Computed values

Ag8In3La4Mg [Pm-3m] was studied in GGA-PBE (remark: doubtful: the cell and its end members may not have kept one structure), where its energy of mixing from LaAg2In and LaAg2Mg in the Fm-3m structure equals 2.312 meV/atom.
Within PET-MAD-S 1.6 (machine-learned potential), La2Ag4MgIn [P4/mmm] is found to have an energy of mixing from LaAg2In and LaAg2Mg in the Fm-3m structure of -0.126 meV/atom.